First-principles data

When AlAsGa2P2 in Cm is calculated with r2SCAN, the longitudinal speed of sound in a polycrystal is 6.223 km/s, the transverse speed of sound in a polycrystal is 3.631 km/s and the elastic Debye temperature is 433.7 K.

When Ca5N4SeSr3 in Cm is calculated with r2SCAN+D3(BJ)-ATM, the volume is 24.1 Å³/atom.

We ran LDA on Ag2ScZn in P4mm (constrained to the ScAuAg2 lattice) and found that its density of states within about 0.2 eV of the Fermi level is 0.654 states/eV per atom and its mean Fermi velocity is 3.794 10⁵ m/s.

We ran PBEsol on ordered ScSb0.2As0.8 in Immm (remark: without LO-TO splitting) and found that its highest zone-center phonon frequency is 298 cm-1.

We ran r2SCAN on Ag2CdGeSe2Te2 in C2 (uniaxial strain ∥ [010]: -1%) and found that its energy relative to the unstrained cell is 0.218 meV/atom and its uniaxial stress, positive in tension is -0.236 GPa.

We ran r2SCAN on RbYIn2Cl6 in R3 and found that its mean electron effective mass is 1.08 m_e.

In the lab, SiO2 (amorphous) shows an electronic permittivity of 2.25 and a refractive index of 1.46 (infrared). When SiO2 in P21 is calculated with r2SCAN, the lowest optical phonon at the zone centre (negative if imaginary) is 51.96 cm⁻¹, the mean electronic relative permittivity is 2.153 and the long-wavelength refractive index (mean over directions) is 1.467.

We ran PBEsol+D3(BJ) on ordered Mg0.5Zn0.5S0.25Se0.75 in Pmm2 and found that its formation energy is -0.91 eV/atom.

When Zr3AgAu5Al3 in Imm2 is calculated with HSEsol+SOC, the density of states within about 0.4 eV of the Fermi level is 0.266 states/eV per atom.

When Cd2SeTe2Zn in I-4m2 is calculated with HSE06, the mean electron effective mass is 0.11 m_e.

We ran r2SCAN on RhTa in P4/mmm and found that its volume is 15.6 Å³/atom.

We ran r2SCAN+D3(BJ) on ordered As2Se1.5Te1.5 in Cm and found that its volume is 25.8 Å³/atom.

When HfSSe in P3m1 (-2% isotropic strain within the (0001) plane) is calculated with rVV10, the energy relative to the unstrained cell is 9.201 meV/atom and the mean in-plane stress, positive in tension is -3.122 GPa.

When BiLaNa2S4 in P2/m is calculated with HSE06, the calculated smallest direct gap is 2.881 eV and the hole mass (harmonic mean over directions) is 0.541 m_e.

When GaLi2S4Sc in I-4 is calculated with AM05 (remark: doubtful), the hole mass (harmonic mean over directions) is 1.637 m_e.

When CHf3N3Ti in Pmmm is calculated with PBEsol, the density of states within about 0.2 eV of the Fermi level is 0.357 states/eV per atom, the shear modulus (Hill average) is 184.7 GPa, the Young's modulus (Hill average) is 452.0 GPa, the Poisson's ratio (Hill average) is 0.223, the longitudinal speed of sound in a polycrystal is 6.617 km/s and the transverse speed of sound in a polycrystal is 3.949 km/s.

When InGaN2 in R-3m (+0.8% biaxial strain in the (10-10) plane) is calculated with GFN1-xTB (tight binding), the volume is 12.7 Å³/atom.

When TaVCu6Zn4 in I4/mmm (+1.2% shear strain between [110] and [001]) is calculated with PBEsol, the lowest optical phonon at the zone centre (negative if imaginary) is 85.76 cm⁻¹.

We ran PET-OMAD-S (machine-learned potential) on Y4S5Te in C2/m and found that its shear modulus (Hill average) is 25.47 GPa, its Young's modulus (Hill average) is 63.48 GPa, its Poisson's ratio (Hill average) is 0.246, its longitudinal speed of sound in a polycrystal is 4.327 km/s, its transverse speed of sound in a polycrystal is 2.511 km/s and its elastic Debye temperature is 278.4 K.

We ran PBEsol on MgPt2In in Cmcm and found that its formation energy is -0.66 eV/atom.

We ran PET-OMat-S (machine-learned potential) on BGaP4Sc2 in Pm and found that its lowest optical phonon at the zone centre (negative if imaginary) is 60.13 cm⁻¹.

We ran HISS on Ga7P3As2Sb2 in R3m and found that its calculated smallest direct gap is 0.686 eV and its hole mass (harmonic mean over directions) is 0.217 m_e.

We ran r2SCAN+rVV10 on HfZr4S10 in C2/m and found that its lowest optical phonon at the zone centre (negative if imaginary) is 51.08 cm⁻¹.

When unstrained AlCV2 (MAX phase, P63/mmc) is measured, the band gap is 0 eV (a metal, no gap). We ran r2SCAN on 211 MAX phase AlCV2 (-1% isotropic strain within the (10-10) plane) and found that its calculated band gap is 0.00 eV.